r2SCAN+rVV10 run on fluorine-passivated Si(100)-2×1 surface with one fluorine atom on each dimer atom, etch step (*Si)2(*SiF)Si• + NF3(g) → (*Si)2(*SiF)SiF + NF2(g) (the dangling bond taking F from NF3), 1.18 nm² supercell (remark: its k-points omit Γ, so the gap may be too wide) finished: highest occupied level of the slab (before the step, relative to vacuum) = -6.46 eV, lowest unoccupied level of the slab (before the step, relative to vacuum) = -5.38 eV, highest occupied level of the slab (after the step, with any gaseous product gone, relative to vacuum) = -6.77 eV
r2SCAN+rVV10 run on α-cristobalite SiO2(101) with 4.9 single silanols per nm², etch step (*NH)(*O)2SiF + HF(g) + NH3(g) → (*NH)(*O)SiF2 + *OH + NH3(g) (HF breaking the Si-O back bond, with NH3 as the proton's relay; NH in place of one of the site's O neighbours), 1.63 nm² cell finished: highest occupied level of the slab (before the step, relative to vacuum) = -7.45 eV, lowest unoccupied level of the slab (before the step, relative to vacuum) = -1.46 eV, highest occupied level of the slab (after the step, with any gaseous product gone, relative to vacuum) = -7.36 eV, lowest unoccupied level of the slab (after the step, with any gaseous product gone, relative to vacuum) = -1.51 eV